Simulation summary

When the reaction Ru(tmm)(CO)* → Ru(tmm)* + CO* on Ru(10-11) (tmm: trimethylenemethane) is calculated with rev-vdW-DF2, the Ru-C bond length in the transition state (breaking bond) is 2.28 Å, the ν‡ (magnitude of the imaginary frequency, fixed slab) is 68 cm-1, the net adsorbate charge at the transition state from Bader analysis is -0.65 e and the ΔZPE‡ (forward) is 0.00 eV.